DFT results

r2SCAN run on erbium tin antimonide (Er2SnSb2) in P4/nmm finished: density = 8.34 g/cm³, energy above competing phases = 127 meV/atom, states at Fermi level = 0.31 per eV per atom